Relaxed structures from a DFT study of dicobalt hexacarbonyl tert-butylacetylene adsorbed on hydroxylated rutile SnO2(110), with 4.7 terminal OH and 4.7 bridging OH per nm²

They can include metastable forms and reference structures, such as a clean host or a free molecule. Learned potentials proposed many of the starting structures, and made any amorphous part.

A slab (C12Co2H34O114Sn48), relaxed in r2SCAN+rVV10 with the first 90 atoms held:
210
Lattice="11.7086 0 0 4.0184 10.9974 0 0 0 39" pbc="T T F"
H 0.828 0.143 5.003
H 3.453 1.976 5.006
H 6.062 3.806 5
H 8.692 5.643 5.003
H 11.317 7.475 5.007
H 13.927 9.304 5.001
O 2.922 1.295 5.444
O 5.537 3.125 5.444
O 8.164 4.962 5.444
O 10.786 6.794 5.445
O 13.402 8.622 5.445
O 4.319 10.459 5.444
H 6.565 1.755 5.693
H 9.187 3.588 5.692
H 11.807 5.422 5.694
H 2.718 7.256 5.695
H 5.341 9.089 5.694
H 7.963 10.921 5.693
O 7.095 1.01 6.107
O 9.716 2.843 6.107
O 12.337 4.676 6.109
O 3.249 6.51 6.108
O 5.871 8.343 6.108
O 8.492 10.176 6.108
O 9.669 0.12 7.24
O 12.29 1.953 7.241
O 3.202 3.786 7.242
O 5.824 5.619 7.24
O 8.445 7.452 7.241
O 11.066 9.284 7.242
Sn 2.659 1.777 7.392
Sn 5.279 3.61 7.392
Sn 7.901 5.443 7.391
Sn 10.522 7.275 7.392
Sn 13.143 9.109 7.392
Sn 4.056 10.942 7.392
Sn 8.5 1.793 7.465
Sn 11.122 3.626 7.466
Sn 2.034 5.459 7.466
Sn 4.655 7.292 7.465
Sn 7.277 9.125 7.465
Sn 9.898 10.958 7.466
O 4.719 1.633 7.638
O 7.339 3.466 7.635
O 9.961 5.299 7.638
O 12.582 7.132 7.638
O 3.494 8.965 7.635
O 6.116 10.798 7.637
O 7.262 0.776 8.745
O 9.883 2.609 8.745
O 12.504 4.442 8.746
O 3.417 6.274 8.745
O 6.038 8.107 8.745
O 8.659 9.94 8.746
O 11.658 0.071 9.449
O 2.571 1.904 9.449
O 5.192 3.738 9.449
O 7.813 5.571 9.449
O 10.434 7.403 9.45
O 13.056 9.236 9.45
Sn 1.314 0.911 10.747
O 5.114 1.058 10.712
Sn 3.936 2.744 10.747
O 7.735 2.891 10.712
Sn 6.556 4.577 10.747
O 10.356 4.724 10.713
Sn 9.178 6.41 10.747
O 12.977 6.557 10.713
Sn 11.799 8.243 10.747
O 3.89 8.39 10.713
Sn 14.42 10.076 10.748
O 6.511 10.223 10.714
Sn 7.173 0.904 10.802
Sn 9.794 2.737 10.802
Sn 12.415 4.57 10.802
Sn 3.328 6.403 10.802
Sn 5.949 8.236 10.802
Sn 8.57 10.069 10.803
O 9.226 0.759 10.857
O 11.847 2.592 10.857
O 2.76 4.425 10.857
O 5.381 6.258 10.858
O 8.002 8.091 10.858
O 10.623 9.924 10.857
O 2.657 1.782 12.054
O 5.278 3.615 12.054
O 7.899 5.448 12.054
O 10.52 7.28 12.055
O 13.141 9.114 12.055
O 4.054 10.947 12.054
O 7.124 0.976 12.849
O 9.744 2.809 12.849
O 12.364 4.641 12.848
O 3.276 6.476 12.847
O 5.899 8.309 12.847
O 8.521 10.141 12.848
O 9.642 0.165 14.043
O 12.263 1.998 14.045
O 3.176 3.831 14.044
O 5.796 5.663 14.043
O 8.417 7.496 14.044
O 11.039 9.33 14.044
Sn 11.695 0.02 14.1
Sn 2.607 1.853 14.101
Sn 5.228 3.686 14.101
Sn 7.849 5.518 14.101
Sn 10.47 7.351 14.098
Sn 13.092 9.185 14.098
Sn 5.846 0.014 14.154
O 4.667 1.699 14.19
Sn 8.467 1.846 14.157
O 7.287 3.531 14.192
Sn 11.086 3.679 14.159
O 9.908 5.365 14.189
Sn 13.707 5.511 14.154
O 12.53 7.199 14.192
Sn 4.621 7.344 14.151
O 3.442 9.031 14.19
Sn 7.242 9.178 14.153
O 6.064 10.864 14.19
O 3.366 6.348 15.449
O 5.986 8.181 15.448
O 7.211 0.85 15.456
O 9.83 2.682 15.456
O 12.454 4.517 15.453
O 8.611 10.014 15.451
O 11.605 0.148 16.157
O 2.522 1.98 16.157
O 5.143 3.811 16.159
O 7.761 5.643 16.157
O 10.38 7.48 16.153
O 13.003 9.318 16.155
O 5.062 1.119 17.265
O 7.688 2.954 17.277
O 10.304 4.791 17.252
O 12.93 6.62 17.261
O 3.837 8.453 17.263
O 6.455 10.285 17.255
Sn 1.281 0.962 17.436
Sn 3.902 2.794 17.44
Sn 6.525 4.626 17.441
Sn 9.144 6.46 17.437
Sn 11.767 8.29 17.423
Sn 14.388 10.127 17.436
Sn 7.122 0.979 17.513
Sn 9.745 2.812 17.517
Sn 12.363 4.644 17.512
Sn 3.281 6.473 17.504
Sn 5.898 8.307 17.504
Sn 8.515 10.142 17.505
O 9.2 0.801 17.676
O 11.823 2.635 17.654
O 2.732 4.468 17.665
O 5.356 6.3 17.659
O 7.975 8.132 17.652
O 10.598 9.964 17.683
O 2.683 1.748 18.794
O 5.306 3.579 18.797
O 7.926 5.419 18.797
O 10.556 7.249 18.792
O 13.172 9.064 18.79
O 4.082 10.91 18.797
H 3.209 1.011 19.223
H 5.832 2.831 19.213
H 8.461 4.69 19.23
H 11.084 6.494 19.199
H 13.709 8.313 19.191
H 4.614 10.168 19.213
O 5.655 8.799 19.45
O 6.845 1.459 19.456
O 9.538 3.342 19.454
O 12.086 5.138 19.455
O 3.028 6.961 19.452
O 8.236 10.594 19.453
H 6.329 0.776 19.909
H 11.512 4.482 19.881
H 2.515 6.277 19.904
H 5.146 8.119 19.913
H 7.644 9.937 19.852
H 9.114 2.66 19.992
H 10.692 9.595 20.359
H 13.704 9.723 21.097
H 12.629 7.271 21.195
C 10.728 9.606 21.438
O 9.56 6.116 21.494
O 4.248 1.567 21.896
C 9.593 7.141 22.002
O 8.598 1.88 22.074
C 13.917 9.573 22.156
C 5.127 0.932 22.255
C 12.892 7.28 22.254
H 14.891 9.086 22.253
O 6.872 9.547 22.268
C 7.794 1.113 22.352
H 13.901 6.876 22.367
C 7.951 9.214 22.456
C 11.492 9.274 22.487
H 13.985 10.55 22.636
H 12.199 6.623 22.781
Co 9.628 8.712 22.771
C 12.838 8.706 22.826
Co 10.559 10.979 22.802
C 13.086 8.663 24.331
H 14.076 8.248 24.533
C 9.656 8.259 24.498
C 6.59 0.138 24.575
H 12.35 8.038 24.838
H 13.045 9.665 24.763
O 9.666 7.951 25.597
O 6.619 0.221 25.714

A slab (C12Co2H34O114Sn48), relaxed in r2SCAN+rVV10 with the first 90 atoms held:
210
Lattice="11.7086 0 0 4.0184 10.9974 0 0 0 39" pbc="T T F"
H 0.828 0.143 5.003
H 3.453 1.976 5.006
H 6.062 3.806 5
H 8.692 5.643 5.003
H 11.317 7.475 5.007
H 13.927 9.304 5.001
O 2.922 1.295 5.444
O 5.537 3.125 5.444
O 8.164 4.962 5.444
O 10.786 6.794 5.445
O 13.402 8.622 5.445
O 4.319 10.459 5.444
H 6.565 1.755 5.693
H 9.187 3.588 5.692
H 11.807 5.422 5.694
H 2.718 7.256 5.695
H 5.341 9.089 5.694
H 7.963 10.921 5.693
O 7.095 1.01 6.107
O 9.716 2.843 6.107
O 12.337 4.676 6.109
O 3.249 6.51 6.108
O 5.871 8.343 6.108
O 8.492 10.176 6.108
O 9.669 0.12 7.24
O 12.29 1.953 7.241
O 3.202 3.786 7.242
O 5.824 5.619 7.24
O 8.445 7.452 7.241
O 11.066 9.284 7.242
Sn 2.659 1.777 7.392
Sn 5.279 3.61 7.392
Sn 7.901 5.443 7.391
Sn 10.522 7.275 7.392
Sn 13.143 9.109 7.392
Sn 4.056 10.942 7.392
Sn 8.5 1.793 7.465
Sn 11.122 3.626 7.466
Sn 2.034 5.459 7.466
Sn 4.655 7.292 7.465
Sn 7.277 9.125 7.465
Sn 9.898 10.958 7.466
O 4.719 1.633 7.638
O 7.339 3.466 7.635
O 9.961 5.299 7.638
O 12.582 7.132 7.638
O 3.494 8.965 7.635
O 6.116 10.798 7.637
O 7.262 0.776 8.745
O 9.883 2.609 8.745
O 12.504 4.442 8.746
O 3.417 6.274 8.745
O 6.038 8.107 8.745
O 8.659 9.94 8.746
O 11.658 0.071 9.449
O 2.571 1.904 9.449
O 5.192 3.738 9.449
O 7.813 5.571 9.449
O 10.434 7.403 9.45
O 13.056 9.236 9.45
Sn 1.314 0.911 10.747
O 5.114 1.058 10.712
Sn 3.936 2.744 10.747
O 7.735 2.891 10.712
Sn 6.556 4.577 10.747
O 10.356 4.724 10.713
Sn 9.178 6.41 10.747
O 12.977 6.557 10.713
Sn 11.799 8.243 10.747
O 3.89 8.39 10.713
Sn 14.42 10.076 10.748
O 6.511 10.223 10.714
Sn 7.173 0.904 10.802
Sn 9.794 2.737 10.802
Sn 12.415 4.57 10.802
Sn 3.328 6.403 10.802
Sn 5.949 8.236 10.802
Sn 8.57 10.069 10.803
O 9.226 0.759 10.857
O 11.847 2.592 10.857
O 2.76 4.425 10.857
O 5.381 6.258 10.858
O 8.002 8.091 10.858
O 10.623 9.924 10.857
O 2.657 1.782 12.054
O 5.278 3.615 12.054
O 7.899 5.448 12.054
O 10.52 7.28 12.055
O 13.141 9.114 12.055
O 4.054 10.947 12.054
O 7.122 0.976 12.848
O 9.744 2.81 12.848
O 12.364 4.641 12.848
O 3.278 6.474 12.848
O 5.9 8.308 12.848
O 8.52 10.141 12.849
O 9.643 0.165 14.044
O 12.263 1.998 14.044
O 3.174 3.83 14.043
O 5.797 5.664 14.044
O 8.418 7.496 14.042
O 11.039 9.329 14.045
Sn 11.695 0.02 14.102
Sn 2.607 1.852 14.101
Sn 5.228 3.686 14.097
Sn 7.851 5.519 14.098
Sn 10.471 7.351 14.101
Sn 13.092 9.185 14.101
Sn 5.844 0.012 14.157
O 4.666 1.699 14.189
Sn 8.467 1.847 14.153
O 7.287 3.532 14.192
Sn 11.087 3.679 14.157
O 9.909 5.364 14.19
Sn 13.707 5.511 14.154
O 12.531 7.198 14.191
Sn 4.622 7.345 14.153
O 3.443 9.03 14.19
Sn 7.243 9.177 14.156
O 6.064 10.862 14.192
O 7.213 0.85 15.449
O 3.369 6.345 15.449
O 9.832 2.683 15.453
O 12.453 4.517 15.455
O 5.988 8.181 15.454
O 8.606 10.013 15.455
O 11.609 0.147 16.159
O 2.515 1.979 16.158
O 5.136 3.814 16.151
O 7.763 5.651 16.154
O 10.382 7.478 16.156
O 13.005 9.313 16.156
O 5.059 1.121 17.246
O 7.687 2.953 17.26
O 10.302 4.787 17.266
O 12.927 6.62 17.264
O 3.838 8.451 17.254
O 6.463 10.287 17.279
Sn 1.281 0.962 17.444
Sn 3.901 2.792 17.433
Sn 6.527 4.622 17.421
Sn 9.145 6.463 17.44
Sn 11.767 8.293 17.435
Sn 14.388 10.126 17.438
Sn 7.121 0.975 17.503
Sn 9.744 2.809 17.512
Sn 12.362 4.645 17.514
Sn 3.277 6.474 17.501
Sn 5.897 8.31 17.51
Sn 8.521 10.143 17.517
O 9.199 0.802 17.665
O 11.821 2.635 17.665
O 2.733 4.465 17.666
O 5.358 6.295 17.673
O 7.974 8.135 17.673
O 10.599 9.966 17.653
O 2.689 1.749 18.801
O 5.316 3.57 18.788
O 7.923 5.407 18.792
O 10.548 7.254 18.788
O 13.171 9.079 18.794
O 4.083 10.907 18.798
H 3.223 1.006 19.217
H 5.854 2.81 19.181
H 8.454 4.661 19.206
H 11.069 6.518 19.226
H 13.698 8.343 19.22
H 4.61 10.156 19.21
O 6.831 1.47 19.44
O 3.034 6.947 19.448
O 9.49 3.307 19.459
O 12.101 5.128 19.461
O 5.61 8.777 19.455
O 8.302 10.671 19.459
H 6.293 0.792 19.878
H 9.004 2.616 19.932
H 11.557 4.456 19.897
H 2.493 6.277 19.892
H 5.084 8.09 19.89
H 7.871 9.985 19.988
H 5.68 5.777 20.294
H 3.028 4.348 20.759
H 4.84 2.659 21.323
C 5.673 5.705 21.37
O 9.328 6.598 21.559
C 2.765 4.436 21.816
O 7.938 2.543 22.028
H 1.956 3.731 22.02
H 2.389 5.443 22.011
C 8.424 6.076 22.025
O 14.576 8.289 22.107
O 7.234 9.162 22.112
C 4.47 2.699 22.349
C 7.528 3.588 22.255
C 3.852 7.756 22.343
H 3.643 1.991 22.441
C 5.061 5.103 22.395
C 6.495 8.328 22.37
C 3.977 4.111 22.703
Co 7.014 5.201 22.688
Co 5.372 7.01 22.793
H 5.266 2.38 23.023
C 3.578 4.157 24.176
H 2.844 3.378 24.391
C 7.238 5.03 24.444
H 3.135 5.121 24.431
C 5.156 7.09 24.561
H 4.444 3.996 24.821
O 7.385 4.914 25.571
O 5.007 7.155 25.691

A slab (C12Co2H34O114Sn48), relaxed in r2SCAN+rVV10 with the first 90 atoms held:
210
Lattice="11.7086 0 0 4.0184 10.9974 0 0 0 39" pbc="T T F"
H 0.828 0.143 5.003
H 3.453 1.976 5.006
H 6.062 3.806 5
H 8.692 5.643 5.003
H 11.317 7.475 5.007
H 13.927 9.304 5.001
O 2.922 1.295 5.444
O 5.537 3.125 5.444
O 8.164 4.962 5.444
O 10.786 6.794 5.445
O 13.402 8.622 5.445
O 4.319 10.459 5.444
H 6.565 1.755 5.693
H 9.187 3.588 5.692
H 11.807 5.422 5.694
H 2.718 7.256 5.695
H 5.341 9.089 5.694
H 7.963 10.921 5.693
O 7.095 1.01 6.107
O 9.716 2.843 6.107
O 12.337 4.676 6.109
O 3.249 6.51 6.108
O 5.871 8.343 6.108
O 8.492 10.176 6.108
O 9.669 0.12 7.24
O 12.29 1.953 7.241
O 3.202 3.786 7.242
O 5.824 5.619 7.24
O 8.445 7.452 7.241
O 11.066 9.284 7.242
Sn 2.659 1.777 7.392
Sn 5.279 3.61 7.392
Sn 7.901 5.443 7.391
Sn 10.522 7.275 7.392
Sn 13.143 9.109 7.392
Sn 4.056 10.942 7.392
Sn 8.5 1.793 7.465
Sn 11.122 3.626 7.466
Sn 2.034 5.459 7.466
Sn 4.655 7.292 7.465
Sn 7.277 9.125 7.465
Sn 9.898 10.958 7.466
O 4.719 1.633 7.638
O 7.339 3.466 7.635
O 9.961 5.299 7.638
O 12.582 7.132 7.638
O 3.494 8.965 7.635
O 6.116 10.798 7.637
O 7.262 0.776 8.745
O 9.883 2.609 8.745
O 12.504 4.442 8.746
O 3.417 6.274 8.745
O 6.038 8.107 8.745
O 8.659 9.94 8.746
O 11.658 0.071 9.449
O 2.571 1.904 9.449
O 5.192 3.738 9.449
O 7.813 5.571 9.449
O 10.434 7.403 9.45
O 13.056 9.236 9.45
Sn 1.314 0.911 10.747
O 5.114 1.058 10.712
Sn 3.936 2.744 10.747
O 7.735 2.891 10.712
Sn 6.556 4.577 10.747
O 10.356 4.724 10.713
Sn 9.178 6.41 10.747
O 12.977 6.557 10.713
Sn 11.799 8.243 10.747
O 3.89 8.39 10.713
Sn 14.42 10.076 10.748
O 6.511 10.223 10.714
Sn 7.173 0.904 10.802
Sn 9.794 2.737 10.802
Sn 12.415 4.57 10.802
Sn 3.328 6.403 10.802
Sn 5.949 8.236 10.802
Sn 8.57 10.069 10.803
O 9.226 0.759 10.857
O 11.847 2.592 10.857
O 2.76 4.425 10.857
O 5.381 6.258 10.858
O 8.002 8.091 10.858
O 10.623 9.924 10.857
O 2.657 1.782 12.054
O 5.278 3.615 12.054
O 7.899 5.448 12.054
O 10.52 7.28 12.055
O 13.141 9.114 12.055
O 4.054 10.947 12.054
O 7.122 0.976 12.849
O 9.743 2.808 12.847
O 12.364 4.641 12.846
O 3.278 6.475 12.847
O 5.901 8.309 12.849
O 8.521 10.14 12.85
O 9.643 0.165 14.043
O 12.263 1.996 14.043
O 3.176 3.83 14.044
O 5.798 5.664 14.043
O 8.417 7.496 14.043
O 11.04 9.329 14.046
Sn 11.695 0.019 14.102
Sn 2.607 1.852 14.1
Sn 5.229 3.686 14.099
Sn 7.85 5.518 14.1
Sn 10.47 7.351 14.1
Sn 13.093 9.184 14.1
Sn 5.844 0.012 14.158
O 4.667 1.699 14.191
Sn 8.466 1.845 14.155
O 7.288 3.532 14.192
Sn 11.086 3.677 14.152
O 9.909 5.364 14.191
Sn 13.708 5.511 14.151
O 12.53 7.197 14.189
Sn 4.623 7.346 14.15
O 3.444 9.03 14.19
Sn 7.243 9.177 14.159
O 6.064 10.862 14.191
O 12.454 4.511 15.446
O 3.37 6.348 15.447
O 7.213 0.851 15.453
O 9.832 2.683 15.453
O 5.985 8.179 15.457
O 8.608 10.013 15.456
O 11.608 0.143 16.16
O 2.518 1.976 16.155
O 5.142 3.817 16.155
O 7.76 5.649 16.159
O 10.377 7.479 16.154
O 13.011 9.311 16.155
O 12.919 6.615 17.239
O 5.062 1.121 17.251
O 7.688 2.953 17.268
O 10.308 4.787 17.267
O 3.841 8.449 17.279
O 6.463 10.284 17.266
Sn 1.284 0.959 17.44
Sn 3.905 2.791 17.431
Sn 6.527 4.625 17.435
Sn 9.146 6.46 17.441
Sn 11.767 8.293 17.428
Sn 14.388 10.125 17.443
Sn 7.122 0.976 17.512
Sn 9.747 2.807 17.511
Sn 12.366 4.64 17.501
Sn 3.271 6.473 17.495
Sn 5.9 8.308 17.516
Sn 8.521 10.141 17.517
O 2.734 4.461 17.648
O 9.2 0.801 17.668
O 11.823 2.633 17.661
O 5.352 6.298 17.694
O 7.977 8.132 17.667
O 10.598 9.965 17.653
O 2.69 1.746 18.796
O 5.313 3.576 18.792
O 7.933 5.402 18.798
O 10.559 7.243 18.787
O 13.166 9.076 18.791
O 4.085 10.91 18.799
H 3.222 1.003 19.215
H 5.843 2.822 19.203
H 8.473 4.651 19.199
H 11.087 6.506 19.211
H 13.684 8.33 19.214
H 4.619 10.167 19.214
O 2.945 6.899 19.441
O 6.837 1.463 19.452
O 9.504 3.316 19.454
O 12.14 5.127 19.458
O 5.662 8.826 19.455
O 8.288 10.66 19.458
H 2.323 6.245 19.8
H 6.293 0.786 19.884
H 8.997 2.648 19.936
H 11.618 4.447 19.909
H 5.231 8.142 19.988
H 7.826 9.97 19.954
H 5.079 6.052 20.323
H 3.786 3.475 20.956
O 8.544 7.644 21.099
C 5.219 6.085 21.393
C 7.871 6.936 21.691
H 5.122 2.806 21.907
O 7.814 3.252 21.932
C 4.091 3.162 21.955
H 2.19 5.149 21.95
O 13.963 8.335 21.967
C 7.379 4.286 22.165
H 3.46 2.325 22.265
C 3.285 7.948 22.274
O 6.413 9.838 22.339
C 4.815 5.454 22.503
C 5.801 8.884 22.489
Co 6.744 5.86 22.57
Co 4.865 7.4 22.802
C 2.478 4.79 22.941
C 3.941 4.32 22.956
H 1.826 3.953 23.2
H 2.314 5.591 23.664
C 7.176 5.877 24.294
H 5.338 3.466 24.38
C 4.317 3.85 24.36
C 4.606 7.403 24.566
H 3.645 3.051 24.679
H 4.244 4.664 25.084
O 7.438 5.896 25.406
O 4.407 7.404 25.691

A slab (C12Co2H34O114Sn48), relaxed in r2SCAN+rVV10 with the first 90 atoms held:
210
Lattice="11.7086 0 0 4.0184 10.9974 0 0 0 39" pbc="T T F"
H 0.828 0.143 5.003
H 3.453 1.976 5.006
H 6.062 3.806 5
H 8.692 5.643 5.003
H 11.317 7.475 5.007
H 13.927 9.304 5.001
O 2.922 1.295 5.444
O 5.537 3.125 5.444
O 8.164 4.962 5.444
O 10.786 6.794 5.445
O 13.402 8.622 5.445
O 4.319 10.459 5.444
H 6.565 1.755 5.693
H 9.187 3.588 5.692
H 11.807 5.422 5.694
H 2.718 7.256 5.695
H 5.341 9.089 5.694
H 7.963 10.921 5.693
O 7.095 1.01 6.107
O 9.716 2.843 6.107
O 12.337 4.676 6.109
O 3.249 6.51 6.108
O 5.871 8.343 6.108
O 8.492 10.176 6.108
O 9.669 0.12 7.24
O 12.29 1.953 7.241
O 3.202 3.786 7.242
O 5.824 5.619 7.24
O 8.445 7.452 7.241
O 11.066 9.284 7.242
Sn 2.659 1.777 7.392
Sn 5.279 3.61 7.392
Sn 7.901 5.443 7.391
Sn 10.522 7.275 7.392
Sn 13.143 9.109 7.392
Sn 4.056 10.942 7.392
Sn 8.5 1.793 7.465
Sn 11.122 3.626 7.466
Sn 2.034 5.459 7.466
Sn 4.655 7.292 7.465
Sn 7.277 9.125 7.465
Sn 9.898 10.958 7.466
O 4.719 1.633 7.638
O 7.339 3.466 7.635
O 9.961 5.299 7.638
O 12.582 7.132 7.638
O 3.494 8.965 7.635
O 6.116 10.798 7.637
O 7.262 0.776 8.745
O 9.883 2.609 8.745
O 12.504 4.442 8.746
O 3.417 6.274 8.745
O 6.038 8.107 8.745
O 8.659 9.94 8.746
O 11.658 0.071 9.449
O 2.571 1.904 9.449
O 5.192 3.738 9.449
O 7.813 5.571 9.449
O 10.434 7.403 9.45
O 13.056 9.236 9.45
Sn 1.314 0.911 10.747
O 5.114 1.058 10.712
Sn 3.936 2.744 10.747
O 7.735 2.891 10.712
Sn 6.556 4.577 10.747
O 10.356 4.724 10.713
Sn 9.178 6.41 10.747
O 12.977 6.557 10.713
Sn 11.799 8.243 10.747
O 3.89 8.39 10.713
Sn 14.42 10.076 10.748
O 6.511 10.223 10.714
Sn 7.173 0.904 10.802
Sn 9.794 2.737 10.802
Sn 12.415 4.57 10.802
Sn 3.328 6.403 10.802
Sn 5.949 8.236 10.802
Sn 8.57 10.069 10.803
O 9.226 0.759 10.857
O 11.847 2.592 10.857
O 2.76 4.425 10.857
O 5.381 6.258 10.858
O 8.002 8.091 10.858
O 10.623 9.924 10.857
O 2.657 1.782 12.054
O 5.278 3.615 12.054
O 7.899 5.448 12.054
O 10.52 7.28 12.055
O 13.141 9.114 12.055
O 4.054 10.947 12.054
O 7.123 0.977 12.848
O 9.745 2.809 12.848
O 12.366 4.641 12.848
O 3.278 6.475 12.848
O 5.898 8.307 12.848
O 8.52 10.141 12.848
O 9.641 0.164 14.043
O 12.262 1.997 14.045
O 3.177 3.831 14.044
O 5.796 5.663 14.042
O 8.418 7.496 14.046
O 11.04 9.33 14.044
Sn 11.694 0.019 14.1
Sn 2.607 1.853 14.097
Sn 5.23 3.686 14.1
Sn 7.85 5.518 14.1
Sn 10.471 7.352 14.101
Sn 13.092 9.184 14.103
Sn 5.846 0.014 14.154
O 4.667 1.7 14.192
Sn 8.467 1.845 14.154
O 7.287 3.531 14.19
Sn 11.087 3.679 14.157
O 9.909 5.365 14.19
Sn 13.709 5.512 14.154
O 12.531 7.197 14.191
Sn 4.621 7.344 14.155
O 3.442 9.029 14.191
Sn 7.241 9.177 14.154
O 6.064 10.864 14.188
O 8.611 10.014 15.447
O 7.211 0.851 15.454
O 9.83 2.682 15.452
O 12.457 4.516 15.452
O 3.365 6.348 15.456
O 5.985 8.18 15.451
O 11.603 0.143 16.155
O 2.519 1.984 16.152
O 5.141 3.817 16.158
O 7.759 5.643 16.155
O 10.387 7.48 16.156
O 13.007 9.309 16.161
O 10.303 4.787 17.245
O 6.459 10.288 17.242
O 5.064 1.118 17.262
O 7.682 2.954 17.276
O 12.928 6.617 17.274
O 3.842 8.454 17.275
Sn 1.281 0.961 17.428
Sn 3.905 2.79 17.426
Sn 6.525 4.629 17.443
Sn 9.146 6.459 17.431
Sn 11.767 8.292 17.443
Sn 14.388 10.126 17.443
Sn 7.125 0.974 17.512
Sn 9.743 2.811 17.51
Sn 12.361 4.642 17.508
Sn 3.279 6.476 17.513
Sn 5.9 8.311 17.508
Sn 8.52 10.138 17.501
O 7.976 8.132 17.649
O 9.202 0.803 17.665
O 11.822 2.632 17.651
O 2.734 4.463 17.686
O 5.357 6.302 17.67
O 10.595 9.964 17.665
O 2.695 1.737 18.789
O 5.302 3.57 18.797
O 7.927 5.423 18.793
O 10.549 7.24 18.794
O 13.169 9.082 18.799
O 4.088 10.917 18.795
H 3.227 0.976 19.184
H 5.838 2.826 19.21
H 8.453 4.684 19.223
H 11.075 6.493 19.209
H 13.692 8.345 19.231
H 4.628 10.177 19.209
O 9.52 3.336 19.449
O 5.682 8.841 19.449
O 8.225 10.608 19.447
O 6.859 1.453 19.458
O 12.063 5.086 19.459
O 3.029 6.956 19.458
H 11.456 4.428 19.833
H 6.365 0.756 19.911
H 2.516 6.276 19.917
H 7.648 9.943 19.852
H 9.041 2.665 19.955
H 5.182 8.185 19.954
H 3.005 4.146 20.399
H 2.029 1.403 21.232
H 4.649 1.593 21.199
O 6.839 4.118 21.409
C 3.097 4.184 21.475
C 5.863 4.437 21.914
O 12.885 7.498 21.959
O 4.56 7.815 22.109
O 11.159 3.561 22.225
C 2.133 1.187 22.297
C 4.631 1.394 22.273
C 13.205 6.471 22.346
C 4.484 6.693 22.322
H 2.264 0.109 22.424
H 4.693 0.313 22.416
C 3.226 3.382 22.542
C 12.158 4.046 22.503
H 5.508 1.854 22.73
Co 4.391 4.96 22.705
H 1.206 1.471 22.798
C 3.336 1.93 22.901
Co 1.954 4.838 22.905
C 3.368 1.709 24.411
C 4.878 4.847 24.417
H 3.447 0.643 24.63
C 1.866 4.855 24.686
H 2.456 2.084 24.88
H 4.222 2.211 24.867
O 5.202 4.776 25.51
O 1.821 4.863 25.827
